Compound  Space group  System  Method  Quadrupole coupling eQVzz/h of ¹¹⁵In [MHz]  Net spin on the atom (in its Voronoi cell) [electrons]
bixbyite In2O3  Ia-3  Ga on In's site next to Ga on In's site, charge +1, spin 1/2, on the In site with 6 O at a mean 2.18 Å and the In site with 6 O at a mean 2.19 Å, about C1 symmetry, nucleus: In with 6 O at 2.12 to 2.31 Å, 2.31 Å from the atom with the most spin  DD-PBE0 on HSE06 geometries  172  -0.005